## GaCoRuTi [F-43m, no. 216], at 8 GPa
DFT-HSE06 results
lowest optical phonon at the zone centre (negative if imaginary): 246.7 cm⁻¹

## cubic perovskite MgCsCl3 [Pm-3m, no. 221], at 2 GPa
DFT-PBEsol results
lowest optical phonon at the zone centre (negative if imaginary): 89.16 cm⁻¹
mean electronic relative permittivity: 3.174
long-wavelength refractive index (mean over directions): 1.782
birefringence (extraordinary less ordinary index): 0.000

## Zr2W2C3 [R-3m]
PET-OMat-S (machine-learned potential) results
lowest optical phonon at the zone centre (negative if imaginary): 74.55 cm⁻¹

## F [R-3m, no. 166], at 1 GPa
rVV10 results
lowest optical phonon at the zone centre (negative if imaginary): 64.79 cm⁻¹

## AgCd2Fe [P4/mmm, no. 123], +2% biaxial strain in the (001) plane
HSE12s results
remark: doubtful
lowest optical phonon at the zone centre (negative if imaginary): 73.05 cm⁻¹

## CuLaBaO4 [I4mm, no. 107], +3% biaxial strain in the (001) plane
MACE-MPA-0 (machine-learned potential) results
lowest optical phonon at the zone centre (negative if imaginary): 66.73 cm⁻¹

## Pd4Ga [Cmmm]
DFT-PBEsol results
lowest optical phonon at the zone centre (negative if imaginary): 111.4 cm⁻¹

## CuRuZr4 [Cmmm, no. 65], -1% biaxial strain in the (100) plane
DFT-PBEsol results
lowest optical phonon at the zone centre (negative if imaginary): 87.58 cm⁻¹